According to DFT (r2SCAN), trigonal Ir6O [P-3m1, no. 164] has a net magnetic moment μ of 0.00 Bohr magnetons per atom.

At the DFT (r2SCAN) level, cubic Fe11Si5 [Pm-3m, no. 221] (remark: the magnetic order is undecided) shows a net magnetic moment μ of 0.99 Bohr magnetons per atom.

At the optB86b-vdW level, monoclinic Ga3Te2S [Cm, no. 8] shows a net magnetic moment μ of 0.00 Bohr magnetons per atom.

According to DFT (r2SCAN), orthorhombic Ta3Ru12Ga10Ge [Cmmm, no. 65] has a net magnetic moment μ of 0.00 Bohr magnetons per atom.

At the r2SCANh level, triclinic Zn15PtTi16O48 [P1, no. 1] shows a net magnetic moment μ of 0.00 Bohr magnetons per atom.

According to DFT (r2SCAN), orthorhombic TaRu4Al4 [Cmmm, no. 65] has a net magnetic moment μ of 0.00 Bohr magnetons per atom.

At the HSEsol level, tetragonal Cs2SiAs2 [P42/mcm, no. 132] shows a net magnetic moment μ of 0.00 Bohr magnetons per atom.

At the r2SCAN+rVV10 level, monoclinic Na2PtTe3 [C2/m, no. 12] shows a net magnetic moment μ of 0.00 Bohr magnetons per atom.

At the DFT (r2SCAN) level, orthorhombic B25C6N25 [Imm2, no. 44] shows a net magnetic moment μ of 0.00 Bohr magnetons per atom.

At the DFT (r2SCAN) level, tetragonal MgFeIr2 [P4/mmm, no. 123] shows a net magnetic moment μ of 1.07 Bohr magnetons per atom.

According to DFT (r2SCAN), hexagonal Y7PuB16 [P6/mmm, no. 191] has a net magnetic moment μ of 0.00 Bohr magnetons per atom.

At the DFT (r2SCAN) level, hexagonal MgHfS2 [P63/mmc, no. 194] shows a net magnetic moment μ of 0.00 Bohr magnetons per atom.

According to r2SCAN+U+rVV10, monoclinic NaCo2O4 [P21/m, no. 11] has a net magnetic moment μ of 0.00 Bohr magnetons per atom.

At the r2SCAN+rVV10 level, orthorhombic ThTe2 [Pnma, no. 62] shows a net magnetic moment μ of 0.00 Bohr magnetons per atom.

According to r2SCAN+rVV10, orthorhombic Gd2IrTe [Cmcm, no. 63] (remark: the magnetic order is undecided) has a net magnetic moment μ of 3.66 Bohr magnetons per atom.

At the DFT (r2SCAN) level, monoclinic GdYGaHf3N3 [C2/m, no. 12] shows a net magnetic moment μ of 0.00 Bohr magnetons per atom.

At the DFT-LDA level, Y2C [R-3m] shows a net magnetic moment μ of 0.00 Bohr magnetons per atom.

At the HSEsol level, YPaO4 [C2/m] shows a net magnetic moment μ of 0.00 Bohr magnetons per atom.

At the DFT (r2SCAN) level, orthorhombic Hf5Rh2In4 [Pbam, no. 55] shows a net magnetic moment μ of 0.00 Bohr magnetons per atom.

According to DFT (r2SCAN), monoclinic Zr7N9 [C2/m, no. 12] has a net magnetic moment μ of 0.00 Bohr magnetons per atom.

According to DFT (r2SCAN), GdYAl2O6 [Pmn21] (remark: the magnetic order is undecided) has a net magnetic moment μ of 0.70 Bohr magnetons per atom.

According to r2SCAN+rVV10, Rb12Cu4ZnNb6Te24 [C2] has a net magnetic moment μ of 0.01 Bohr magnetons per atom.

According to DFT-LDA, orthorhombic Cu2NbSi [Cmcm, no. 63] has a net magnetic moment μ of 0.00 Bohr magnetons per atom.

According to r2SCAN+rVV10, chalcopyrite MgGeP2 has a net magnetic moment μ of 0.00 Bohr magnetons per atom.

At the DFT (r2SCAN) level, hexagonal BN [P63/mmc, no. 194] shows a net magnetic moment μ of 0.00 Bohr magnetons per atom.

According to r2SCAN+rVV10, orthorhombic Er2TeSe2 [Immm, no. 71] (remark: 4f moments left out) has a net magnetic moment μ of 0.00 Bohr magnetons per atom.

At the r2SCAN+rVV10 level, orthorhombic Mg4CdTeSe4 [Imm2, no. 44] shows a net magnetic moment μ of 0.00 Bohr magnetons per atom.

According to DFT (r2SCAN), Be4GeSi2BC3N [R3m] has a net magnetic moment μ of 0.00 Bohr magnetons per atom.

According to HSE06+D3, RhPdCu3Be5 [R3m] has a net magnetic moment μ of 0.00 Bohr magnetons per atom.

At the hybrid DFT (HSE06) level, trigonal NaCuZnTe2 [P3m1, no. 156] shows a net magnetic moment μ of 0.00 Bohr magnetons per atom.

In experiments on Co2TiAl (Fm-3m), the saturation moment per atom is 0.175 μB (L2_1). At the DFT (r2SCAN) level, Heusler Co2TiAl shows a net magnetic moment μ of 0.00 Bohr magnetons per atom.

According to r2SCAN+rVV10, orthorhombic ordered In0.125Al0.875Sb [Pmn21, no. 31] has a net magnetic moment μ of 0.00 Bohr magnetons per atom.